DFT results

La interstitial in hydrogenated amorphous silicon nitride (a-SiN:H, 20 at.% H), net charge +2, Fermi energy at midgap, cell average over ground-state sites
functional: r2SCAN
remark: not checked against measurements; the glass is a bond-switching model; charge or spin leaves the guest in some cells; the guest binds to a flaw of the glass in some cells
heat of solution relative to bulk La: -0.96 eV
solution energy relative to a free lanthanum atom: -4.89 eV

tetragonal AlRe<sub>2</sub> (I4/mmm), Re self-interstitial
functional: r²SCAN + transition-state theory with r²SCAN vibrations
remark: this method missed its lab check on diffusion in compounds; a lower path may exist
log10 of the defect diffusivity in the basal plane in cm²/s at 300 °C: -9.7

hexagonal AlB<sub>2</sub> (aluminium diboride) (P6/mmm)
functional: LAK
remark: not checked against measurements
specific Sharvin conductance, (0001) plane: 1.02 ×10¹⁵ S/m²
specific Sharvin conductance, (10-10) plane: 0.743 ×10¹⁵ S/m²
specific Sharvin conductance, (11-20) plane: 0.708 ×10¹⁵ S/m²
specific Sharvin conductance, (10-11) plane: 0.826 ×10¹⁵ S/m²
ballistic conductance per area, mean over all planes: 0.822 ×10¹⁵ S/m²

2L WSSe (SeWS–SWSe, AbA BcB stacking), stacking order: bottom → top, anions: uppercase, applied field: D/ε0 out of plane, positive direction: up, geometry: fixed, step: top vacuum − bottom vacuum, bare field drop: excluded
functional: LDA
remark: not checked against measurements
potential step at an applied field of -2 V/nm: -2254.7 mV
potential step at an applied field of -1 V/nm: -1175.1 mV
potential step at an applied field of -0.4 V/nm: -527.4 mV
potential step at an applied field of 0 V/nm: -95.5 mV
potential step at an applied field of 0.4 V/nm: 336.3 mV
potential step at an applied field of 1 V/nm: 983.9 mV

bare wz-ZnO(10-10), reaction ZnCl2(CO)* + 2 H* (on O) → Zn vacancy holding 2 H + ZnCl2(CO)(g) at a top Zn atom (originally bonded to 3 O), lateral cell area of 1.34 nm²
functional: RPBE//r²SCAN+rVV10
remark: not checked against measurements; a state may be metastable
energy to desorb the etch product: 1.60 eV

acid hydrolysis of the Si–N bond in the silicon nitride cluster model Si(NHSiH<sub>3</sub>)<sub>2</sub>(NH<sub>2</sub>)-NH<sub>2</sub> by H<sub>3</sub>O⁺ in aqueous solution, microsolvated by 3 extra waters, 1 mol/L etchant, associative route
functional: DLPNO-CCSD(T)/CBS//B3LYP-D4 plus ωB97M-V/SMD solvation
remark: this method missed its lab check; in ωB97M-V/SMD it lies below a neighboring minimum, so is no barrier from that side
ΔG(separated reactants → TS2) at 25 °C (H transfer): 3.6 kJ mol⁻¹

reaction Ir(acac)* → Ir* + acac* on Si-terminated IrSi(011) (axes b < a < c), acac: acetylacetonate
functional: harmonic transition-state theory on rev-vdW-DF2
remark: this method missed its lab check on barriers; the barrier may be too low, as DFT didn't follow the whole path
200 °C forward rate constant, log10(k/s⁻¹): 3.9
300 °C forward rate constant, log10(k/s⁻¹): 5.4
400 °C forward rate constant, log10(k/s⁻¹): 6.5
log₁₀(k_−1/s⁻¹), reverse step, per site with θ = 1 for each reacting adsorbate, T = 300 °C: 8.3

monoclinic (P21/c) ZrO2 with Si on 6.25% of the cation sites, clamped to the polar phase's (111) plane at +1% biaxial strain, in its own lowest orientation, one quasi-random Zr30Si2O64 cell
functional: r²SCAN+rVV10
remark: not checked against measurements; the monoclinic phase is strongly distorted
mean static relative permittivity at constant strain: 30.8
clamped out-of-plane static permittivity, long axis ≈55° and twofold axis ≈55° from the film normal, normal within its acute angle: 23.6
one third of the trace of the optical dielectric tensor: 4.76
smallest principal value of ε<sub>r</sub>^S (static): 18.3
ε<sub>2</sub>^S (static, ε<sub>1</sub>^S ≤ ε<sub>2</sub>^S ≤ ε<sub>3</sub>^S, principal values): 26.3
greatest principal value of the static relative permittivity tensor at zero strain change: 47.9